First-principles data

DFT (r2SCAN) predicts that La8CoRhPd2 in P2/m has a number of electrons in occupied 5d states per La atom of 2.2, a centre of gravity of the occupied La 5d states with respect to the Fermi energy of -1.56 eV, a number of electrons in occupied 4f states per La atom of 0.2, a centre of gravity of the occupied La 4f states with respect to the Fermi energy of -1.82 eV, a number of electrons in occupied 3d states per Co atom of 7.9 and a centre of gravity of the occupied Co 3d states with respect to the Fermi energy of -1.80 eV. r²SCAN+rVV10 gives Ba₂SnBr in C2/m a number of electrons in occupied 4p states per Br atom of 5.8 and a centre of gravity of the occupied Br 4p states with respect to the Fermi energy of -5.62 eV. DFT (r2SCAN) gives RhPt3 in Pm-3m a number of electrons in occupied 4d states per Rh atom of 8.2, a centre of gravity of the occupied Rh 4d states with respect to the Fermi energy of -2.60 eV, a number of electrons in occupied 5d states per Pt atom of 8.9 and a centre of gravity of the occupied Pt 5d states with respect to the Fermi energy of -3.61 eV. DFT (r2SCAN) gives RbTaB₂O₆ in Pmn2₁ a number of electrons in occupied 2p states per O atom of 4.9 and a barycentre of the filled part of the O 2p band referenced to the valence band edge Ev of -2.66 eV. DFT (r2SCAN) gives Ca₂Ir₂Sb in C2/c a number of electrons in occupied 5d states per Ir atom of 8.4, a centre of gravity of the occupied Ir 5d states with respect to the Fermi energy of -2.44 eV, a number of electrons in occupied 5s states per Sb atom of 1.7, a centre of gravity of the occupied Sb 5s states with respect to the Fermi energy of -10.24 eV, a number of electrons in occupied 5p states per Sb atom of 3.8 and a centre of gravity of the occupied Sb 5p states with respect to the Fermi energy of -3.97 eV. DFT (r2SCAN) predicts that TaCoAl in P-62m has a number of electrons in occupied 5d states per Ta atom of 4.1, a centre of gravity of the occupied Ta 5d states with respect to the Fermi energy of -2.88 eV, a number of electrons in occupied 3d states per Co atom of 7.9, a centre of gravity of the occupied Co 3d states with respect to the Fermi energy of -2.45 eV, a number of electrons in occupied 3p states per Al atom of 2.4 and a centre of gravity of the occupied Al 3p states with respect to the Fermi energy of -3.75 eV. DFT (r2SCAN) gives Ca₂Ag₃TaO₆ in C2/m a number of electrons in occupied 4d states per Ag atom of 9.7, a barycentre of the filled part of the Ag 4d band referenced to the valence band edge Ev of -2.65 eV, a number of electrons in occupied 5d states per Ta atom of 2.3, a barycentre of the filled part of the Ta 5d band referenced to the valence band edge Ev of -4.15 eV, a number of electrons in occupied 2p states per O atom of 5.1 and a barycentre of the filled part of the O 2p band referenced to the valence band edge Ev of -2.76 eV. r²SCAN+U predicts that WP₄O₁₂ in C2/c has a number of electrons in occupied 5d states per W atom of 3.5, a barycentre of the filled part of the W 5d band referenced to the valence band edge Ev of -3.94 eV, a number of electrons in occupied 3p states per P atom of 1.0, a barycentre of the filled part of the P 3p band referenced to the valence band edge Ev of -6.96 eV, a number of electrons in occupied 2p states per O atom of 4.8 and a barycentre of the filled part of the O 2p band referenced to the valence band edge Ev of -4.54 eV. DFT (r2SCAN) gives Ti₄Ta₂C₅ in C2/m a number of electrons in occupied 3d states per Ti atom of 2.8, a centre of gravity of the occupied Ti 3d states with respect to the Fermi energy of -3.01 eV, a number of electrons in occupied 5d states per Ta atom of 3.8, a number of electrons in occupied 2p states per C atom of 3.4 and a centre of gravity of the occupied C 2p states with respect to the Fermi energy of -3.89 eV. DFT (r2SCAN) gives Sc₂Ni₂Rh₄P in I4/mmm a number of electrons in occupied 3d states per Sc atom of 1.7, a centre of gravity of the occupied Sc 3d states with respect to the Fermi energy of -2.46 eV, a number of electrons in occupied 3d states per Ni atom of 8.9, a centre of gravity of the occupied Ni 3d states with respect to the Fermi energy of -1.78 eV, a number of electrons in occupied 4d states per Rh atom of 8.4 and a centre of gravity of the occupied Rh 4d states with respect to the Fermi energy of -2.70 eV. DFT (r2SCAN) predicts that ZrCo₂SiB in I4mm has a number of electrons in occupied 2p states per B atom of 2.7 and a centre of gravity of the occupied B 2p states with respect to the Fermi energy of -3.86 eV. DFT (r2SCAN) gives PrCoIn₅ in P4/mmm a number of electrons in occupied 5d states per Pr atom of 2.6, a centre of gravity of the occupied Pr 5d states with respect to the Fermi energy of -2.37 eV, a number of electrons in occupied 3d states per Co atom of 8.0, a centre of gravity of the occupied Co 3d states with respect to the Fermi energy of -1.38 eV, a number of electrons in occupied 5s states per In atom of 1.1 and a centre of gravity of the occupied In 5s states with respect to the Fermi energy of -5.70 eV.